## GaMo2V3C4 (P63/mmc, hexagonal)
r²SCAN results
net spin moment: 0.00 μB per atom